Calculated properties

Task: estimate the HSE06+D3(BJ) result for C18H8N4O2 in C2/m (uniaxially strained by -1% along [100]).
Answer: calculated minimum vertical band gap 2.799 eV

Task: estimate the B1WC result for CuYS2 in R-3m.
Answer: calculated minimum vertical band gap 3.602 eV

Task: estimate the PBE0 result for Sn4H8N2S2 in C2/c.
Answer: calculated minimum vertical band gap 3.548 eV

Q: What does HSE12s give for Sn2NbTa3O12 in P1?
A: The calculated minimum vertical band gap is 2.825 eV.

Task: estimate the hybrid DFT (HSE06) result for Cd2Pb3S3Te2 in R3m (uniaxially strained by +3% along [1-100]).
Answer: calculated minimum vertical band gap 1.543 eV, strain-induced change in total energy -0.742 meV per atom and uniaxial stress (tension positive) -0.241 GPa

Task: estimate the hybrid DFT (HSE06) result for In4PSb3 in I-42m (on the lattice of In4AsSb3).
Answer: calculated minimum vertical band gap 0.310 eV

Q: What does hybrid DFT (HSE06) give for YAl3N4 in R3m?
A: The calculated minimum vertical band gap is 3.985 eV.

Q: What does HSEsol give for In3Ga3AsN5 in Pm?
A: The calculated minimum vertical band gap is 1.100 eV.

Task: estimate the HSE06+D3 result for BrI in Cmcm (-3% biaxial strain parallel to (001), zero out-of-plane strain).
Answer: calculated minimum vertical band gap 2.506 eV and ⟨σ∥⟩ (tension positive) -0.328 GPa

Task: estimate the HSE06@PBE result for Ga3AlP2As2 in Cm (at 3 GPa).
Answer: calculated minimum vertical band gap 2.252 eV

Q: What does hybrid DFT (HSE06) give for Zn3MgCdO5 in P1 (uniaxially strained by +1.2% along [010])?
A: The calculated minimum vertical band gap is 2.437 eV, the strain-induced change in total energy is 0.597 meV per atom and the uniaxial stress (tension positive) is 1.344 GPa.

Task: estimate the hybrid DFT (HSE06) result for Au2TlCsI4 in I222 (lattice fixed to that of RbTlAu2I4).
Answer: calculated minimum vertical band gap 3.918 eV

Q: What does hybrid DFT (HSE06) give for LiNbO3-type zinc metastannate in R3c ((11-20) biaxial strain, ε = +0.75%)?
A: The calculated minimum vertical band gap is 3.050 eV, the strain-induced change in total energy is 1.097 meV per atom and the ⟨σ∥⟩ (tension positive) is 2.310 GPa.
In the lab, unstrained ZnSnO3 (R3c) shows a band gap of 3.4 eV.

Task: estimate the evGW@r2SCAN result for C4H9PO4Se in Pc (at 2 GPa).
Answer: calculated minimum vertical band gap 7.256 eV

Q: What does DFT (PBEsol) give for lanthanum stannate pyrochlore (uniaxially strained by -2% along [001])?
A: The calculated minimum vertical band gap is 2.772 eV.
Experimentally, unstrained La2Sn2O7 (cubic, Fd-3m) has an optical gap of 3.93 eV (hydrothermal powder, 13 nm crystallites, from absorption edge, UV-vis diffuse reflectance).

Task: estimate the DFT-LDA result for C10H12N2 in Cc (at 1.5 GPa).
Answer: calculated minimum vertical band gap 2.626 eV

Task: estimate the DFT-LDA result for C14H14Cl2HgN2O in P-1 (at 3 GPa).
Answer: calculated minimum vertical band gap 2.002 eV

Task: estimate the hybrid DFT (HSE06) result for zinc-blende tin(II) telluride.
Answer: calculated minimum vertical band gap 1.135 eV
When SnTe (NaCl type, Fm-3m) is measured, the band gap is 0.18 eV (300 K).

Task: estimate the GW (G0W0@r2SCAN) result for C10H6Cl2N2S2 in P-1.
Answer: calculated minimum vertical band gap 4.461 eV

Task: estimate the hybrid DFT (HSE06) result for RbLiCuAs in P21/m (+2% biaxial strain in the (001) plane).
Answer: calculated minimum vertical band gap 1.648 eV, strain-induced change in total energy 3.044 meV per atom and ⟨σ∥⟩ (tension positive) 0.817 GPa

Task: estimate the evGW@r2SCAN result for rorisite (CaFCl) in P4/nmm (-1.2% biaxial strain in the (001) plane).
Answer: calculated minimum vertical band gap 10.23 eV

Q: What does B1WC give for HfPbS3 in R3c (-2.4% biaxial strain parallel to (0001), zero out-of-plane strain)?
A: The calculated minimum vertical band gap is 2.076 eV.

Q: What does mBEEF give for AsOFCl2 in P21/c (at 2 GPa)?
A: The calculated minimum vertical band gap is 3.646 eV.

Task: estimate the HSE12 result for Zr27O49 in P3m1 ((11-20) biaxial strain, ε = +1.6%).
Answer: calculated minimum vertical band gap 0.854 eV

Q: What does rev-vdW-DF2 give for Hf2SnSSe5 in P3m1 (+1% biaxial strain in the (0001) plane)?
A: The calculated minimum vertical band gap is 0.970 eV.

Task: estimate the HSE06+D3(BJ) result for C6H14As4O4Te2 in P-1.
Answer: calculated minimum vertical band gap 1.395 eV and orientationally averaged effective hole mass (harmonic average) 1.499 m0

Task: estimate the rev-vdW-DF2 result for yttrium oxybromide in P4/nmm.
Answer: calculated minimum vertical band gap 4.285 eV

Task: estimate the hybrid DFT (HSE06) result for SnAs4Se7 in P-3m1 (lattice fixed to that of SnSb4Se7) (remark: doubtful).
Answer: calculated minimum vertical band gap 0.709 eV

Task: estimate the r2SCAN+rVV10 result for C3H5N3O8 in Cmc21 (-0.5% biaxial strain in the (001) plane).
Answer: calculated minimum vertical band gap 4.084 eV

Q: What does hybrid DFT (HSE06) give for Al2In3AsSb4 in C2?
A: The calculated minimum vertical band gap is 0.951 eV and the median ħω of optical transitions is 3.752 eV.

Q: What does HSE06+D3 give for VS2H in R3m (uniaxially strained by +2% along [1-100])?
A: The calculated minimum vertical band gap is 2.902 eV, the orientationally averaged effective hole mass (harmonic average) is 1.258 m0, the strain-induced change in total energy is 3.260 meV per atom and the uniaxial stress (tension positive) is 3.987 GPa.

Q: What does LMBJ give for Zn2HgS2Te in I-4m2 (at 1.5 GPa)?
A: The calculated minimum vertical band gap is 1.563 eV.